According to GGA-PBEsol, the Ca adatom on the Ca/Si-terminated (112̄0) surface of R3̄m CaSi₂ (outermost atoms shifted to the lowest-energy configuration found without enlarging the as-cut cell) (remark: the same calculation in r2SCAN missed its lab check on pure metals' adatoms; its lowest form is Si vacancy plus Si adatom plus Ca adatom; a lower path may exist; may include the magnetism of the slab's underside; uses lower magnetic states in which it wasn't relaxed; this form of the face wouldn't be stable in equilibrium) has a migration energy barrier in the [11̄0] direction of 1.11 eV, an activation energy Q for [11̄0] diffusion, formation plus migration, at exact stoichiometry and 300 °C of 1.67 eV, a migration energy barrier E_m along [11̄0] with respect to the path's lowest metastable configuration of 0.93 eV, a TS energy along [11̄0] relative to the unreconstructed defect of 0.86 eV, an E_m⊥, migration barrier perpendicular to the [11̄0] direction of 1.37 eV and a Q_⊥ (E_f + E_m) for diffusion perpendicular to [11̄0], stoichiometric crystal at 300 °C of 1.93 eV. According to harmonic transition-state theory on optB88-vdW//rev-vdW-DF2, the elementary step Co(CO)₂(NO)* + * → Co(CO)(NO)* + CO* on Co(0001) (remark: the same calculation in rev-vdW-DF2 missed its lab check on barriers; a ligand is bound by another atom than usual) has a 300 °C reverse rate constant per site at unit coverages, log10(k/s⁻¹) of 7.4. At the HSE06 level, a dangling bond of C3≡Si• type near the Al₂O₃/4H-SiC(0001) interface (in the 4H-SiC, 0.9 Å away from interface 1 with Al₂O₃, Si face (0001)) (remark: one site in one model; this method failed its lab check) shows an optical transition level for charge +1 → 0 above E_V of 4H-SiC of 2.79 eV, an E_relax after vertical transition (+1 → 0) of 1.13 eV, an optical transition level for charge 0 → +1 above E_V of 4H-SiC of 0.56 eV, an E_relax after vertical transition (0 → +1) of 1.09 eV and a mass-weighted distortion ΔQ (+1/0) of 2.4 amu^½ Å. At the LDA level, wurtzite AlN with Gd on 25% of the cation sites (stress-free, one quasi-random Al36Gd12N48 cell, single domain) (remark: not checked against measurements) shows a stiffness matrix element C11 of 275 GPa, a stiffness matrix element C12 of 133 GPa, a stiffness matrix element C13 of 121 GPa, a stiffness matrix element C33 of 262 GPa and a stiffness matrix element C44 of 77 GPa. According to r2SCAN+rVV10, the reaction [C4H9S]* + HfCpCl3 → Cl* + [C4H9S]Hf(C5H5)Cl2 (HfCpCl3 = trichloro(cyclopentadienyl)hafnium) at a full inhibitor layer of butanethiol (bound by BuSH → C4H9S* + ½ H2; 6.1 per nm²), less one molecule per cell, on Cu(111) (clean surface) (1.48 nm² of surface per supercell) (remark: not checked against measurements) has an overall energy change of reaction from isolated reactants to isolated products of 0.71 eV. According to HSE06 on r2SCAN geometries, an In atom (bonded to 5 O at 2.02 to 2.26 Å) in amorphous In-Ga-Zn oxide (In:Ga:Zn = 1:1:4) (defect-free, quenched sample 2) (remark: such values missed their lab check, which had only other elements; a learned potential made the glass) has a ¹¹⁵In quadrupole coupling C_Q (eQV_zz/h) of -172 MHz. At the r2SCAN with HSE06 band edges level, Si on Sn's site in rutile SnO2 [P42/mnm] shows a highest stable defect charge state of 1 e and a lowest value of q among the stable charge states of 0.00 e. According to transition-state theory on ωB97M(2)//PBE0-D3(BJ), the gas-phase reaction Co(acac)(cod) + H2 → CoH(cod) + Hacac (acac: acetylacetonato, cod: 1,5-cyclooctadiene) (remark: not checked against measurements; the saddle lies below the separated products; a ground state's spin is unsure; oxidative addition wasn't searched) has a lg(k′/s⁻¹) at 200 °C and 100 Pa coreactant partial pressure, pseudo-first-order of -10.3, a lg(k′/s⁻¹) at 300 °C and 100 Pa coreactant partial pressure, pseudo-first-order of -6.6 and a lg(k′/s⁻¹) at 400 °C and 100 Pa coreactant partial pressure, pseudo-first-order of -4.7.